Simulation summary

Ni₂MnTe₃ (space group C2/m, no. 12)
functional: r²SCAN
V/N: 22.3 Å³ per atom

YPd₆Sn₄ (space group P6̄m2, no. 187)
functional: r²SCAN
absorptive part ε_2 of the interband dielectric function averaged from 800 to 2500 nm: 39

Rb₂NaMnF₆ (space group I4/mmm, no. 139)
functional: r2SCAN+U
E(VB) − E(VB−1) in the spin channel of the valence-band maximum: 1.73 eV
depth of the opposite-spin valence-band top below the VBM: 2.10 eV

WMo2Fe (space group Cmmm)
functional: r²SCAN
spectral reflectance R(λ) at 450 nm: 56 %
spectral reflectance R(λ) at 550 nm: 58 %
spectral reflectance R(λ) at 633 nm: 61 %
spectral reflectance R(λ) at 650 nm: 61 %

RbLiScF₅ (space group C2/c, no. 15)
functional: r2SCAN shifted to the HSE06 gap
principal refractive index at 589 nm (axis inclined 12° to c): 1.40
real part of the refractive index at 589 nm with the electric field 36° off the a axis: 1.42
index of refraction along b at a wavelength of 589 nm: 1.43

Yb₃Ni₇B₂ (space group P6₃/mmc, no. 194)
functional: r²SCAN
enthalpy of formation: -0.44 eV per atom

argyrodite-type Ag₈SiS₆ (space group Pna2₁, no. 33)
functional: r2SCAN + SOC
hole-band spin splitting: 0.00 meV
valence-band spin-splitting coefficient α: 0.09 eV Å
SOC-induced conduction-band spin splitting: 0.00 meV

Ti2NbPt3 (space group Imma)
functional: r²SCAN
magnetic moment: 0.17 Bohr magnetons per atom

Ba₂NpO₃N (space group Immm, no. 71)
functional: HSE
calculated E_g: 2.60 eV

K₂AmCl₆ (space group P2₁/c, no. 14)
functional: r2SCAN+rVV10
magnitude of m_s(Am) with SOC: 4.85 μB
net spin magnetisation including spin-orbit coupling: 4.85 μB per formula unit

Ti₅Pd₅Pt₂ (space group C2/m, no. 12)
functional: r²SCAN
N(E_F) including spin-orbit coupling: 0.76 per eV per atom

Na₃LiPb₃O₈ (space group R3̄m, no. 166)
functional: r²SCAN
enthalpy of formation: -1.35 eV per atom